{"formula": "InAlF6", "sg": "R-3", "xc": "r²SCAN+rVV10", "holes' distance to the next band at their edge [eV]": 0.12, "holes' least distance to the next band, among the states near their edge [eV]": 0.00, "distance from the electrons' edge to the other spin's [eV]": 0.00, "distance from the holes' edge to the other spin's [eV]": 0.00}
{"formula": "HgCd2F6", "sg": "P-3m1", "xc": "r²SCAN+rVV10", "holes' distance to the next band at their edge [eV]": 0.00, "electrons' least distance to the next band, among the states near their edge [eV]": 2.48, "holes' least distance to the next band, among the states near their edge [eV]": 0.00}